First-principles data

## Cu1 Ga2 Te4 in I-42m, No. 121, (101) surface plane, film thickness 15.5 Å
GGA-PBEsol results
E_vac − EF: 5.05 eV

## Fe3 Ni2 Pt1 in Pmma, No. 51, (100) surface plane, film thickness 3.6 Å
r²SCAN results
magnetization M: 1.88 μB per atom

## Al1 As2 Ga4 Sb3 in Cm, No. 8, point defect Sn_Sb (site 3 of 3), 1 in every 9 substituted
GGA-PBEsol results
substitution energy E_sub: 0.76 eV

## La3Pt2 in R-3
HSE results
N(E) within ~0.4 eV of EF: 0.784 states/eV per atom

## BaCuSn in P-6m2, neutral Cu-on-Sn antisite, 24-atom cell, from the pure elements
BEEF-vdW results
remark: doubtful: it includes the strain energy of another functional's geometry
formation energy E_f: 1.05 eV

## HfTa7C8 in P2/m, neutral Hf-on-Ta antisite (site 5 of 5), 32-atom cell
HSEsol results
N(E) within ~0.4 eV of EF: 0.246 states/eV per atom

## Ni1 Pd5 in R32, No. 155, (10-10) surface plane, film thickness 4.0 Å
GGA-PBEsol results
E_vac − EF: 4.71 eV

## AgGaOS in P21/c, (001) surface, 14.6 Å film
r²SCAN results
remark: doubtful: it includes the strain energy of another functional's geometry
surface formation energy: 0.52 J m⁻²

## Ag1 Pt1 in Pmmn, No. 59
HSEsol+SOC results
N(E) within ~0.2 eV of EF: 0.348 states/eV per atom
average band velocity magnitude at EF: 8.463 10⁵ m/s

## c-BN, point defect Co_B, doped with 6.25% cobalt
HSE results
remark: doubtful
calculated largest energy gap near the Fermi level: 2.712 eV
experiment: undoped BN (cubic, F-43m): band gap = 6.36 eV

## Ca1 Cu1 Ru1 Si2 in I-4m2, No. 119, (100) surface plane, film thickness 9.9 Å
HSE results
E_vac − EF: 4.01 eV

## Ag1 Cu9 in Cmmm, No. 65
SevenNet-0 (machine-learned potential) results
VRH shear modulus G: 37.66 GPa
E_Hill: 103.4 GPa
Poisson's ratio (Voigt–Reuss–Hill average): 0.373
longitudinal acoustic velocity (polycrystalline average): 4.518 km s⁻¹
polycrystalline transverse sound velocity: 2.035 km s⁻¹
Debye temperature from elastic wave velocities: 295.1 K

## Co3 Si1 Ta2 in P63/mmc, No. 194, (10-10) surface plane, film thickness 4.2 Å
r²SCAN results
average nearest-neighbour interatomic distance: 2.407 angstrom
slab thickness between the outermost nuclei: 2.904 angstrom
shortest nearest-neighbor distance: 2.316 angstrom

## MAX-phase Zr2InN
HSE results
N(E) within ~0.4 eV of EF: 0.303 states/eV per atom

## Ag4CuIn in P4/mmm, (110) surface, 6.3 Å film
optPBE-vdW results
remark: doubtful: it includes the strain energy of another functional's geometry
surface formation energy: 0.85 J m⁻²

## CrPtNi3 in C2/m, (010) surface, 3.6 Å film
r²SCAN results
N(E) within ~0.2 eV of EF: 1.592 states/eV per atom

## K2 Se3 Sn1 in P-1, No. 2, neutral point defect Se_i, 36-atom supercell, elemental reference states
GGA-PBEsol results
formation energy E_f: 0.53 eV

## Mo1 Nb1 W2 in Immm, No. 71, (010) surface plane, film thickness 4.5 Å
GGA-PBEsol results
E_vac − EF: 4.53 eV

## Ba1 Pd1 Sn3 in I4mm, No. 107, (100) surface plane, film thickness 9.8 Å
BEEF-vdW results
remark: doubtful: it includes the strain energy of another functional's geometry
surface formation energy: 0.56 J m⁻²

## IrIn5 in I4/mcm, (100) surface, 10.6 Å film
r²SCAN results
average nearest-neighbour interatomic distance: 2.777 angstrom
slab thickness between the outermost nuclei: 9.639 angstrom
shortest nearest-neighbor distance: 2.655 angstrom

## Bi2 Ca2 S1 Sr2 in I4/mmm, No. 139, (100) surface plane, film thickness 12.9 Å
HSE12 results
remark: doubtful: it includes the strain energy of another functional's geometry
surface formation energy: 0.61 J m⁻²

## Ca2 Mg1 Zn3 in P63/mmc, No. 194, neutral point defect Zn_Ca, calculated in a cell of 36 atoms
GGA-PBEsol results
N(E) within ~0.4 eV of EF: 0.531 states/eV per atom

## Co1 Mo2 W2 in Cm, No. 8
BEEF-vdW results
N(E) within ~0.2 eV of EF: 0.892 states/eV per atom
near-EF spin polarization: -12.10 %
highest spin moment of any atom: 1.435 Bohr magnetons

## LuFeNO in P4/mmm, (110) surface, 9.2 Å film
vdW-DF results
remark: doubtful: it includes the strain energy of another functional's geometry
surface formation energy: 0.79 J m⁻²

## Mg2 Pd1 in I4/mcm, No. 140, (101) surface plane, film thickness 8.4 Å
GGA-PBEsol results
E_vac − EF: 3.84 eV

## Al3 Fe6 In1 Si6 in P1, No. 1
HSE results
average volume per atom: 12.2 Å³/atom

## Ge2 La2 Mg1 in P4/mbm, No. 127, neutral point defect Ge_Mg, calculated in a cell of 30 atoms
r²SCAN+SOC results
N(E) within ~0.4 eV of EF: 0.351 states/eV per atom

## Nb1 Te4 Zr1 in P-3m1, No. 164, point defect Ta_Nb, 1 in every 4 substituted
HSE results
N(E) within ~0.4 eV of EF: 0.400 states/eV per atom

## Ir4SbAs3S4 in R3
DFT-LDA results
electron band mass: 0.65 mₑ

## HfSi2 in C2/c, Zn substituting for Si (next to 6 Hf and 2 Si), 1 in 20
GGA-PBEsol results
N(E) within ~0.4 eV of EF: 0.217 states/eV per atom

## Au8 Cu1 In2 in Immm, No. 71, neutral point defect Au_In, calculated in a cell of 33 atoms
r²SCAN results
average displacement of first-nearest-neighbor atoms away from the defect site: -0.026 angstrom
maximum change in position of a host atom: 0.311 angstrom

## Cr1 P1 Pd1, (10-10)-cut slab, thickness ≈ 11 Å, W substituted for the outermost Cr
HSE results
calculated band gap: 0.00 eV